{"compound": "amorphous In-Ga oxide (In:Ga = 1:5)", "system": "O atom (bonded to 2 In and 2 Ga; 3.36 Å from the defect) at interstitial H (charge -1; as H on metal; nearest metals Ga at 1.5 Å, In at 2.3 Å, Ga at 2.3 Å, Ga at 3.5 Å and Ga at 3.5 Å)", "method": "LAK on r2SCAN geometries", "remark": "such values missed their lab check; a learned potential made the glass; usually not the lowest form at this charge; includes a lasting rearrangement of the glass", "¹⁷O quadrupole coupling C_Q (eQV_zz/h) [MHz]": 2.23}
{"compound": "amorphous multicomponent oxide with In, Ga and Zn cations in a mole ratio of 1:1:2", "system": "O atom (bonded to 1 In, 2 Ga and 1 Zn; 3.36 Å from the defect) at an O vacancy (charge +2; the missing O was bonded to 4 Zn; nearest metals Zn at 2.2 Å, Zn at 2.5 Å, Zn at 2.6 Å, Ga at 3.3 Å and Ga at 3.6 Å)", "method": "r²SCAN", "remark": "such values missed their lab check; a learned potential made the glass", "¹⁷O quadrupole coupling C_Q (eQV_zz/h) [MHz]": 2.14, "EFG tensor asymmetry": 0.27}
{"compound": "Nb(CH3)3Cl2 on Si-terminated NbSi2(10-12) with 7.8 Cl atoms per nm² preadsorbed", "system": "surface cell area 1.53 nm²", "method": "rev-vdW-DF2", "remark": "this method missed its lab check on clean surfaces; the surface itself rearranges; an adsorbed state may be short-lived; the layer has a lower arrangement that the search missed", "surface binding energy of the adsorbate, Eb (negative if bound) [eV]": -0.47}
{"compound": "oxidation of the Si–H bond in the silicon cluster model Si(SiH3)F2–H by ClO⁻ in aqueous solution", "system": "microsolvated by 3 additional H2O, c(etchant) = 1 mol/L, oxidation in multiple steps", "method": "ωB97M-V/SMD//B3LYP-D4", "remark": "this method missed its lab check", "G(reactant complex) − G(separated reactants) at 25 °C [kJ/mol]": 25.7, "ΔG(separated reactants → intermediate adduct) at 25 °C [kJ/mol]": -16.6, "ΔG(TS2) relative to separated reactants at 25 °C, H–O forms, Si–H breaks and O–Cl breaks [kJ/mol]": 40.2, "ΔGPC relative to isolated reactants (T = 25 °C) [kJ/mol]": -420.1}
{"compound": "a-InGaO (In:Ga = 3:1)", "system": "In atom (neighbours O at 2.08, 2.12, 2.15, 2.20 and 2.43 Å; nearest metal Ga at 3.12 Å; 2.33 Å from the defect) at an O vacancy with one H 2.6 Å away (charge 0; as H on metal; the missing O was bonded to 2 In and 1 Ga; the metals nearest to the vacant site are Ga at 1.9 Å, In at 2.3 Å, In at 2.3 Å, Ga at 3.0 Å and In at 3.4 Å)", "method": "LAK on r2SCAN geometries", "remark": "a learned potential made the glass; this form is never the stable one in HSE06", "integrated s spin density within the atom's PAW sphere [electrons]": 0.005, "α minus β p-electron population in the atom's PAW sphere [electrons]": 0.005, "d-orbital spin population in the atom's PAW sphere [electrons]": 0.004}
{"compound": "Si at the Cu(001)/TiN(001) coincidence interface", "system": "solute coverage 1 atom per 0.83 nm², 13:9 coincidence cell, 33.7° rotation, TiN strained 1.5% and 1.5%", "method": "RPBE", "remark": "the same calculation in r2SCAN missed its lab check; an idealized interface, with no sites tried inside the TiN", "solute-induced change in the work of separation per solute atom in the Rice-Wang model, solute on the TiN side after fracture (negative = embrittling) [eV]": 1.22}
{"compound": "amorphous multicomponent oxide with In, Ga and Zn cations in a mole ratio of 1:3:2", "system": "Zn atom (neighbours O at 2.03 and 2.11 Å; H at 1.58 Å; nearest metal Zn at 2.48 Å; 1.58 Å from the defect) at an O vacancy with one H 2.6 Å away (charge -1; as H on metal; the missing O was bonded to 1 Ga and 3 Zn; the metals nearest to the vacant site are Ga at 1.5 Å, Zn at 1.7 Å, Zn at 1.8 Å, Zn at 3.0 Å and Ga at 3.3 Å)", "method": "HSE06 on r2SCAN geometries", "remark": "such values missed their lab check; a learned potential made the glass; metals trap two of the electrons, and in HSE06 such forms are almost never as stable as charge +1", "QCC C_Q for Zn-67 [MHz]": -25.6, "EFG tensor asymmetry": 0.56}
{"compound": "Ta2C", "space_group": "P-3m1", "system": "Sb_i", "method": "PBEsol on r2SCAN geometries", "remark": "not checked against measurements; it pushes an atom of C off its site", "solution energy of Sb relative to bulk Sb [eV]": 8.00}